With HSE06, we obtain for CaAgSF [#72] a theoretical band-gap energy of 3.05 eV.
With DD-r²SCANH, we obtain for LiSi5BO12 [#1] a theoretical band-gap energy of 10.22 eV.
With HSE06, we obtain for palladium(IV) oxide [#164] a theoretical band-gap energy of 2.43 eV.
In experiments on KCl (Fm-3m), the band gap is 8.5 eV (NaCl structure, approximate value). Calculations on B1 muriate of potash with DD-r²SCANH yield a theoretical band-gap energy of 9.01 eV.